First-principles data

| Crystal | Space group | System | Theory | Remark | Result |
|---|---|---|---|---|---|
| InGaZnO4 (IGZO) | P2/m | Mn(Ga), with its cations ordered, net spin 3 μB at charge +1 and 4 μB at charge 0 | HSE06 + one-dimensional multiphonon theory | other routes probably dominate; such values missed their lab check badly, and real capture can be far faster | hole-capture cross section of the 0 charge state at 150 K, direct multiphonon process 2.9e-17 cm²; hole-capture cross section of the 0 charge state at 450 K, direct multiphonon process 1.2e-17 cm²; nonradiative hole capture coefficient at 300 K, direct multiphonon emission, for a centre initially in charge state 0 1.4e-10 cm³/s; E_a(σ_p) near 300 K, q = 0 before capture -0.02 eV |
| 4H-SiC | P63mc | Mn on Si's site, on the quasi-cubic site of Si, net spin 3 μB at charge 0 and 4 μB at charge -1 | HSE06 + one-dimensional multiphonon theory | from an extrapolated curve; other routes probably dominate; such values missed their lab check badly, and real capture can be far faster | hole-capture cross section of the -1 charge state at 150 K, direct multiphonon process 5e-19 cm²; hole-capture cross section of the -1 charge state at 450 K, direct multiphonon process 5.4e-19 cm²; nonradiative hole capture coefficient at 300 K, direct multiphonon emission, for a centre initially in charge state -1 3.4e-12 cm³/s; E_a(σ_p) near 300 K, q = -1 before capture 0.01 eV |